DFT results

## FeCo2Ge2 in Pmma
GGA-PBEsol results
average DOS within approximately ±0.4 eV of the Fermi level: 0.874 states/eV per atom
spin polarization around the Fermi energy: -28.91 %
shear modulus (VRH average): 89.19 GPa
Young's modulus (Voigt–Reuss–Hill average): 231.1 GPa
highest spin magnetic moment among all atomic sites: 2.185 μB
Poisson's ratio (Voigt–Reuss–Hill average): 0.295

## Zr2VS4Te2, substitutional phosphorus impurity at the tellurium site (next to 2 V and 1 Zr) in a sheet, 1 in 6
r²SCAN results
average DOS within approximately ±0.4 eV of the Fermi level: 0.271 states/eV per atom
spin polarization around the Fermi energy: 65.62 %
cell spin magnetic moment: 2.68 μB
highest spin magnetic moment among all atomic sites: 1.131 μB

## ZrIr2In in I4/mmm, Al substituting for In, 1 in 8
HSE results
average DOS within approximately ±0.4 eV of the Fermi level: 0.184 states/eV per atom

## Ca2Pd3Al4Ge in P-4m2
GGA-PBEsol results
average DOS within approximately ±0.4 eV of the Fermi level: 0.445 states/eV per atom

## Sc3Zn4Sn2 in P-62m
rMS-RPBEl results
average DOS within approximately ±0.4 eV of the Fermi level: 0.451 states/eV per atom

## Ag2ZnAsS4 in I-4
DFT-LDA results
average DOS within approximately ±0.4 eV of the Fermi level: 0.302 states/eV per atom

## RhCu2In in P4/mmm, Ge substituting for In, 1 in 8
HSE results
average DOS within approximately ±0.4 eV of the Fermi level: 0.206 states/eV per atom

## Au14CuGe in Amm2
rev-vdW-DF2 results
average DOS within approximately ±0.4 eV of the Fermi level: 0.325 states/eV per atom

## BaRhF6 in R-3m
r²SCAN+SOC results
remark: doubtful: the cell's symmetry or starting geometry may have kept it from a lower structure
average DOS within approximately ±0.4 eV of the Fermi level: 0.467 states/eV per atom

## Mn2FeAl3 in P4/mmm
HISS results
average DOS within approximately ±0.4 eV of the Fermi level: 0.317 states/eV per atom
spin polarization around the Fermi energy: -45.88 %
highest spin magnetic moment among all atomic sites: 3.894 μB

## VRuMo2O10 in P4, neutral oxygen vacancy (next to 2 Ru), 28-atom cell
r²SCAN results
average DOS within approximately ±0.4 eV of the Fermi level: 0.250 states/eV per atom
spin polarization around the Fermi energy: 44.63 %
cell spin magnetic moment: 3.994 μB
highest spin magnetic moment among all atomic sites: 0.710 μB

## Ni8In2Bi in P4/mmm, neutral indium vacancy, 44-atom cell
r²SCAN+rVV10 results
average DOS within approximately ±0.4 eV of the Fermi level: 0.757 states/eV per atom
spin polarization around the Fermi energy: -32.92 %
cell spin magnetic moment: 6.742 μB
highest spin magnetic moment among all atomic sites: 0.528 μB

## HfZr3CN3 in P4mm, Pb substituting for Zr (next to 6 N), 1 in 12
r²SCAN results
average DOS within approximately ±0.4 eV of the Fermi level: 0.266 states/eV per atom

## PtAgF6 in R-3, neutral hydrogen in an interstitial position, 32-atom cell
r²SCAN results
average DOS within approximately ±0.4 eV of the Fermi level: 0.594 states/eV per atom

## Nb4InGaB2 in P-6m2, neutral boron vacancy, 32-atom cell
r²SCAN+D3(BJ)-ATM results
average DOS within approximately ±0.4 eV of the Fermi level: 0.435 states/eV per atom

## Ti4Zr2C5 in R-3m
DFT-LDA results
average DOS within approximately ±0.4 eV of the Fermi level: 0.478 states/eV per atom

## TiRuAgAl in I-4m2
GGA-PBEsol results
average DOS within approximately ±0.4 eV of the Fermi level: 0.760 states/eV per atom

## HfNb2Si2C5 in Cm
HISS results
remark: doubtful: the cell isn't fully relaxed
average DOS within approximately ±0.4 eV of the Fermi level: 0.224 states/eV per atom

## Sn3Ge5Si4 in Pm, substitutional boron impurity at the silicon site (next to 3 Ge and 1 Si), 25% B
LAK results
average DOS within approximately ±0.4 eV of the Fermi level: 0.184 states/eV per atom

## InGa3N2As2 in Cmm2
r²SCAN results
average DOS within approximately ±0.4 eV of the Fermi level: 0.107 states/eV per atom

## Nb3MoAl2C2 in P3m1, substitutional tantalum impurity at the niobium site (site 1 of 3), 1 in 12
N12 results
average DOS within approximately ±0.4 eV of the Fermi level: 0.397 states/eV per atom

## Ti2RhC in R-3m
GGA-PBEsol results
average DOS within approximately ±0.4 eV of the Fermi level: 0.664 states/eV per atom

## TiSi2 in P3212
HSE results
average DOS within approximately ±0.4 eV of the Fermi level: 0.313 states/eV per atom

## Mg5Pd4Ni in P4/mmm, substitutional cobalt impurity at the palladium site (next to 8 Mg, 1 Ni and 5 Pd), 1 in 16
r²SCAN+rVV10 results
average DOS within approximately ±0.4 eV of the Fermi level: 0.368 states/eV per atom